Computed values

compound & symmetry & functional & Tl$_{3}$ClBr$_{2}$–Rb$_{3}$ClBr$_{2}$ mixing energy (P$\bar{3}$m1 endmembers as reference) [meV/atom] \\
\hline
RbTl2ClBr2 & Cm & r2SCAN meta-GGA & 0.908 \\